| crystal | symmetry | case | measured | method | remark | mean electron mass [electron masses] |
|---|---|---|---|---|---|---|
| cubic perovskite PbSnO3 | Pm-3m | P = 3 GPa | - | LDA | - | 0.21 |
| BiNbBr8 | C2/m | - | - | LDA | doubtful | 0.61 |
| LaY5O9 | Cm | +0.8% biaxial strain in the (001) plane | - | PBE | - | 1.13 |
| R-Nb2O5 | - | - | Nb2O5 (phase not stated): electron mass = 3 m_e (density-of-states) | PBEsol | - | 0.57 |
| chalcopyrite-type ZnGeP2 | - | - | - | AM05 | - | 0.35 |
| RbPbI2Br | Pmmm | P = 1.5 GPa | - | r2SCAN | - | 0.25 |
| Pb2TiSnO6 | P4mm | +3.6% biaxial strain in the (110) plane, other dimensions held | - | PBE | - | 0.47 |
| Pb4Zr2Sb2O13 | Imm2 | - | - | PBEsol | - | 0.36 |
| Y2HfZrO7 | Cm | - | - | PBE | - | 0.50 |
| LiAu7O4 | C2/m | - | - | mBJ | - | 1.17 |
| GeSi3O8 | P3 | biaxial ε∥ = -1%, (0001) plane | - | r2SCAN | - | 0.60 |
| CsRbSc2Se4 | C2/m | ε_[001] = -1%, uniaxial | - | LDA | doubtful | 0.61 |
| In3GaSe3S | P3m1 | biaxial ε∥ = -0.5%, (0001) plane | - | GLLB-SC | - | 0.13 |
| 27R-SiC | R3m | biaxial ε∥ = +1.2%, (0001) plane | unstrained SiC (alpha, wurtzite, P63mc): electron mass = 0.6 m_e (300 K) | GFN1-xTB (tight binding) | - | 0.58 |
| SiGe | I-4m2 | biaxial ε∥ = -0.8%, (001) plane | - | PBEsol | - | 0.26 |
| SrMn2O4 | C2/c | - | - | WC | - | 1.46 |
| CaSnO2 | P4mm | - | - | rVV10 | - | 0.41 |
| Sn2F3I | Cmcm | - | - | r²SCAN+D3(BJ) | doubtful | 0.42 |
| AlBAs2 | Pmm2 | - | - | rSCAN | - | 0.40 |
| MgO | - | - | - | PBEsol | - | 0.34 |
| MoSeTe | P6_3mc | - | - | PBE | - | 0.49 |
| Al4PAs2Sb | Pmm2 | - | - | PBE | - | 0.25 |
| GeS | - | two-dimensional (2D) nanosheet, lattice parameters set to GeSe values | - | r²SCAN+rVV10 | doubtful | 0.25 |
| Al2TaNbO8 | I-4m2 | - | - | LDA | - | 1.75 |
| Sr2ZrTiO6 | Fm-3m | biaxial ε∥ = +2%, (111) plane | - | GLLB-SC | - | 0.80 |
| MgZnSSe | P3m1 | P = 1.5 GPa | - | PBEsol | - | 0.18 |
| Hf2Sn2S7Te | Cm | - | - | LAK | - | 0.27 |
| Rb3K3Ag2O2 | P-4m2 | - | - | PBE | doubtful: the gap is so narrow that the bands may be inverted | 0.29 |
| Ba3SiSe | P3m1 | - | - | PBE | doubtful | 0.54 |
| AlBN2 | P3m1 | biaxially strained by +2% in the (0001) plane, cell otherwise fixed | - | PBE | doubtful | 0.47 |
| CaCO3 | Pnma | biaxially strained by +2.4% in the (001) plane, cell otherwise fixed | - | PBE | - | 1.48 |
| CuBiCl4 | C2/m | - | - | optB88-vdW | - | 0.69 |